formula & system & method & remark & shortest Hf–H distance between the molecule and an inhibitor (Hf in the molecule, H in the inhibitor) [angstrom] & z-position of the precursor Hf relative to the top heavy atom of the undisturbed layer [angstrom] & Bader net charge of the adsorbate [e] \\
\hline
bare Cu(111) & HfCl4 adsorbed on a full inhibitor layer of butylamine (bound by BuNH2 → C4H10N* + ½ H2; 6.1 per nm²), less one molecule per cell,, 1.48 nm² cell & r2SCAN+rVV10 & the adsorbed precursor has a lower state, perhaps behind a barrier & 3.33 & 1.6 & 0.00 \\
clean Ru(0001) surface & HfCl4 adsorbed on a full inhibitor layer of hexanethiol (bound by HexSH → C6H13S* + ½ H2; 5.7 per nm²), less one molecule per cell,, 1.57 nm² cell & r2SCAN+rVV10 & - & 3.20 & 1.1 & -0.04 \\
clean W(110) surface & (cyclopentadienyl)tris(dimethylamido)hafnium adsorbed on a full inhibitor layer of thiophene (bound by thiophene → C4H4S*; 2.7 per nm²), 1.48 nm² cell & r2SCAN+rVV10 & - & 3.17 & 3.5 & -0.01 \\